(110) ZnAgSr₂ surface [P4/mmm], 8.2 Å film
functional: r2SCAN meta-GGA
E_vac − E_F: 2.73 eV

(112̄0) YCaSeS surface [R3m], 5.9 Å film
functional: TM
E_vac − E_F: 2.57 eV

(311) Rh₃Sc surface [Pm3̄m], 5.8 Å film
functional: r2SCAN meta-GGA
E_vac − E_F: 4.00 eV

(100) Ga₂AgSc₂ surface [P4/mbm], 13.4 Å film
functional: r²SCAN+D3(BJ)-ATM
E_vac − E_F: 3.73 eV

(110) W₄Ti surface [I4/m], 10.0 Å film
functional: HSE06 hybrid DFT
E_vac − E_F: 4.05 eV

(100) GaIn₂Mg₅ surface [I4/mmm], 4.5 Å film
functional: GGA-PBEsol
E_vac − E_F: 3.80 eV

(001) AgPtSc surface [P4/nmm], 8.7 Å film
functional: DFT-LDA
E_vac − E_F: 4.97 eV

η-AuSn4 [Ccce], (001) surface, 6.5 Å film
functional: r2SCAN meta-GGA
E_vac − E_F: 4.15 eV